Simulation summary

We ran LAK ΔSCF on r2SCAN geometries on an In atom (neighbours O at 2.07, 2.17, 2.18 and 2.28 Å; H at 1.75 Å; nearest metal Ga at 3.22 Å; 1.75 Å from the defect) at interstitial H (charge -1; as H on metal; nearest metals In at 1.8 Å, Ga at 2.5 Å, Zn at 2.7 Å, In at 3.0 Å and Ga at 3.1 Å) in amorphous indium gallium zinc oxide with an atomic ratio of In:Ga:Zn = 3:2:1 (remark: not checked against measurements; a learned potential made the glass; usually not the lowest form at this charge; without the cell's charged background, about 0.2 eV higher per unit of positive charge) and found that its core-electron binding energy shift ΔCEBE of In 3d from the In mean in the defect-free film is -0.25 eV.